At the rev-vdW-DF2 level, the Si-terminated C49-TiSi₂(021) slab (cell edges a < c < b) with adsorbed Si₃H₈ (remark: an adsorbate has partly split) shows a zero-point energy change on adsorption of -0.03 eV, a net Bader charge on the adsorbate of -0.54 e, a work function change on adsorption (one adsorbate per 1.36 nm²) of -0.36 eV and a highest harmonic wavenumber of the adsorbate of 2162 cm-1.

At the DD-r2SCAN + one-dimensional multiphonon theory with HSE06 coupling level, Ir on Al's site in α-Al2O3 (R-3c) (net spin 1 μB at charge -3 and 0 μB at charge -4) (remark: one charge is never the lowest (negative U); an unsure charge correction; one vibration describes it poorly; the repulsion is overstated; such values missed their lab check badly, and real capture can be far faster) shows a direct multiphonon capture cross-section at 300 K (electron capture at charge -3) of 6.2e-20 cm².

According to transition-state theory on r2SCAN+rVV10, the reaction [C2H5O]* + HfI4 → I* + [C2H5O]HfI3 at a full inhibitor layer of ethanol (bound by EtOH → C2H5O* + ½ H2; 5.7 per nm²), less one molecule per cell, on clean Ru(0001) (10 Pa gas pressure, 1.57 nm² cell) (remark: not checked against measurements; a lower path may exist; from a constrained structure, not a true saddle; the separated products may be too high; the top may be a constrained point on the way into the layer; with estimated vibrations) has a log10 of the net rate per site in s⁻¹, ignoring competing reactions (150 °C) of -1.5, a log10 of the net rate per site in s⁻¹, ignoring competing reactions (250 °C) of -1.7 and a log10 of the net rate per site in s⁻¹, ignoring competing reactions (350 °C) of -1.7.

According to DFT (r2SCAN), an O atom (bonded to 2 Ga and 1 Zn; 3.66 Å from the defect) at an O vacancy holding one H (charge +1; as H on metal; the missing O was bonded to 1 In and 2 Ga; nearest metals Ga at 1.9 Å, Ga at 1.9 Å, In at 2.7 Å, Zn at 3.4 Å and In at 3.5 Å) in a-InGaZnO (In:Ga:Zn = 1:3:2) (remark: such values missed their lab check; a learned potential made the glass) has a quadrupole coupling C_Q of ¹⁷O of 5.53 MHz and a field-gradient asymmetry η of 0.14.

According to ωB97X-D3(BJ), gaseous SiFClBrI⁻ (doublet, anion of: bromochlorofluoroiodosilane) has a Si-F distance of 1.620 Å, a Si-Cl distance of 2.109 Å, a Si-Br distance of 2.392 Å, a Si-I distance of 2.693 Å, a Br-Si-Cl angle of 101 degrees and a Br-Si-F angle of 97 degrees.

According to r2SCAN on r2SCAN+rVV10 geometries, one H2 molecule in GeS₂ with an amorphous structure (in the ring of 9 Ge and 9 S forming one cell's limiting constriction, whose centre lies 2.64 Å from the nearest atom of the undistorted network, shortest contact 2.81 Å for H···S) (remark: not checked against measurements; a learned potential made the glass; one of the path's saddles is unconfirmed, so the barrier may be too low) has a barrier to permeation (highest point of the easiest path through the glass, relative to the free gas) of 0.21 eV and a barrier to diffusion (highest point of the easiest path through the glass, relative to the lowest site) of 0.23 eV.

At the PBEsol on r2SCAN geometries level, Au interstitial in a-As₂Se₃ (net charge 0, mean of per-cell minimum-energy sites) (remark: not checked against measurements; a learned potential made the glass; the guest binds to a flaw of the glass in some cells; charge or spin leaves the guest in some cells) shows a solution energy (against bulk Au) of 0.48 eV and a solution energy (against a free Au atom) of -3.25 eV.

According to r2SCAN+rVV10, a C atom (in C10H24N3W; bonded to N and 3 C; one of 2 alike) of the adsorbed product of the step N-H* + W(NtBu)2(NMe2)2 → N-W(NtBu)2(NMe2)* + HNMe2 on NH₂- and NH-covered beta-phase Si₃N₄(0001) (6.0 and 6.0 per nm², respectively) (surface coverage 0.67 nm⁻²) (remark: the product may have lower forms) has a bond length C-N of 1.45 Å, a shortest bond length C-C of 1.53 Å, a longest bond length C-C of 1.54 Å and a height above the adsorbate-free surface's top heavy atom of 3.4 Å.

At the optB88-vdW//rev-vdW-DF2 level, SiCl2SiCl3* dissociation to SiCl3* + SiCl2* on NiSi2(111)-Si (remark: the same calculation in rev-vdW-DF2 missed its lab check; further bonds break past the saddle) shows an activation barrier from the adsorbed reactant of 0.57 eV.

According to r2SCAN+rVV10, ferroelectric t-BaTiO₃(001) (P4mm) between (001)-oriented aluminum plates with no voltage across them (17 cation planes thick, ending in BaO, fcc Al strained to fit the film, abrupt single-domain model) (remark: not checked against measurements; an electrode reconstructed; carriers spilled into the film in r2SCAN+rVV10, so barriers and fields reflect a pinned band edge, not the interface) has an out-of-plane polarization in the film's middle as a share of the bulk's of 26 %.

According to r2SCAN+rVV10, bis(ethylcyclopentadienyl)ruthenium adsorbed on a full inhibitor layer of butylphosphonic acid (bound by BuPO3H2 + OH* → PC4H10O3* + H2O; 4.5 per nm²) on hydroxylated monoclinic ZrO2(-111), with 4.5 bridging OH per nm² (1.33 nm² cell) (remark: not checked against measurements; the reference layer relaxed to a lower form) has a molecular adsorption energy (negative if bound) of -0.81 eV.

According to ωB97M-V//ωB97X-D3(BJ), the formation of the SiCl₃CH₂SiCl₂⁺/Cl⁻ ion pair (cation rearranged) in electron collisions with free CH₂(SiCl₃)₂ molecules (parent molecule: bis(trichlorosilyl)methane) (remark: not checked against measurements) has a thermochemical threshold energy at 0 K of 7.84 eV.

According to TASK on r2SCAN geometries, antimony-doped germanium (Fd-3m) with a substitutional dopant concentration of 8.1×10²⁰ cm⁻³ (1.85 at.%) (periodically repeated neutral dopants, lattice constants fixed at the undoped r2SCAN values, no SOC, L-point conduction band edge) (remark: not checked against measurements; the sampled k-points may miss some valleys) has a Fermi level above the conduction band edge (undoped host with as many electrons in jellium) of 0.451 eV.

At the r2SCAN+rVV10 level, the reaction MoOCl4 → MoOCl3* + Cl* on clean Ta(110) (A = 1.23 nm² per cell) (remark: not checked against measurements; other bonds change too) shows a reaction energy (from the separated reactants to the adsorbed products, with the surface annealed) of -10.10 eV.

At the ωB97M-V//ωB97X-D3(BJ) level, the TaOF⁺ + O + 2e⁻ channel in electron ionization of gaseous TaO₂F (remark: not checked against measurements) shows a thermochemical threshold energy at 0 K of 14.89 eV.

According to DD-RSH-CAM, a Kᵢ center in alpha-Ge has a distance from the K atom to its nearest neighbour, Ge (charge +1) of 2.66 Å.